- Al3CuCo (space group I4mm, no. 107): PET-OMat-S (machine-learned potential) (remark: doubtful: it relaxed to a cell whose proportions differ from the given one's by over 8%) K0 125 GPa
- CaSnBi2O8 (space group Cmmm): SevenNet-l3i5+D3(BJ) (machine-learned potential) K0 122 GPa
- IrSi2 (space group Fm-3m, no. 225): r2SCAN meta-GGA K0 200 GPa
- Zn6IrEuBa (space group P3m1, no. 156): r2SCAN meta-GGA K0 48 GPa
- PbZn2Pd8 (space group C2/m, no. 12): PET-OMat-S (machine-learned potential) K0 136 GPa
- CoTeBr (space group P21/m, no. 11), at the lattice parameters of CoTeI: vdW-DF2 K0 16 GPa
- GaIn4N5 (space group I-4m2, no. 119): GGA-PBEsol K0 143 GPa
- Ta4TiCrFe2 (space group P4/mmm): MACE-MPA-0 (machine-learned potential) K0 226 GPa
- Ni5Y2Si2 (space group P4/mmm, no. 123): GGA-PBEsol K0 138 GPa
- W2ZrMoC4 (space group P2/m, no. 10): r2SCAN meta-GGA K0 330 GPa
- Pt6Eu2Si (space group C2/m, no. 12): GGA-PBEsol K0 168 GPa
- Sn3Pb5 (space group P4/mmm, no. 123): GGA-PBEsol K0 51 GPa